Computed values

compound & symmetry & system & functional & remark & result \\
\hline
an adatom of W on free-standing monolayer 2H-WS2 & - & - & dielectric-dependent range-separated hybrid r²SCAN & the same atoms are lower as another defect; such values missed their lab check & (1+/0) level relative to the valence band maximum 1.07 eV; (1+/0) level's depth below the conduction band minimum 1.86 eV; Fermi-level position of the +1/0 charge-state transition, with the vacuum level as zero -5.36 eV; (0/1-) level relative to the valence band maximum 2.37 eV; (0/1-) level's depth below the conduction band minimum 0.55 eV; Fermi-level position of the 0/-1 charge-state transition, with the vacuum level as zero -4.06 eV \\
monoclinic HfO2 & P21/c & Al on Hf's site next to interstitial H, net spin 1 μB at charge -1 and 0 μB at charge -2, in a metastable form at charge -2 & HISS & one charge is never the lowest (negative U); depends on the cell's size; this method missed its lab check & (1-/2-) level relative to the valence band maximum 6.57 eV; (1-/2-) level's depth below the conduction band minimum 0.01 eV \\
Si_Mo in free-standing monolayer 2H-MoSe2 & - & - & dielectric-dependent range-separated hybrid r²SCAN & such values missed their lab check & (1+/0) level relative to the valence band maximum 0.32 eV; (1+/0) level's depth below the conduction band minimum 2.12 eV; Fermi-level position of the +1/0 charge-state transition, with the vacuum level as zero -5.67 eV; (0/1-) level relative to the valence band maximum 1.39 eV; (0/1-) level's depth below the conduction band minimum 1.05 eV; Fermi-level position of the 0/-1 charge-state transition, with the vacuum level as zero -4.60 eV \\
Cl on an outer site of N in free-standing monolayer MoSi2N4 & - & - & HSE06 hybrid DFT & such values missed their lab check & (0/1-) level relative to the valence band maximum 1.82 eV; (0/1-) level's depth below the conduction band minimum 0.47 eV; Fermi-level position of the 0/-1 charge-state transition, with the vacuum level as zero -3.98 eV \\